Compound; Symmetry; Method; Magnetic moment [μB per atom]
BiNSc4Sn; Cmcm, No. 63; DFT (r2SCAN); 0.24
CrMg3Rh4; P4/mmm, No. 123; DFT (r2SCAN); 0.00